Simulation summary

We ran r²SCAN+U+rVV10 on BeCo$_{2}$O$_{4}$ (space group Pnma, No. 62) and found that its heat of formation is -1.73 eV per atom.